Calculated properties

- O_i point defect near the interface of a-ZrO₂ on a-SiO₂, 0.6 Å into the amorphous ZrO2 from interface 1, bonded to 2 O at charge +2, bonded to 2 Si + 1 Zr at charge -2: HSE06 (remark: one site in one model; a metastable level; includes a wider rearrangement of the stack; the defect moves or rebonds away from this site; not converged with the cell's size; an unsure charge correction; its depth differs with its charge; this method missed its lab check; includes rebonding) vertical defect level above the valence band edge of amorphous ZrO₂, charge state -1 to -2 3.39 eV, E_rel (q: -1 → -2, after the vertical transition) 2.55 eV, ΔQ between the relaxed geometries of charge states -1 and -2 17.3 amu^½ Å